1. Sr2CaWO6 (space group Pmmn, #59): r2SCAN dNN(W–O) 1.88 angstrom, dNN(Ca–O) 2.23 angstrom, dNN(Sr–O) 2.60 angstrom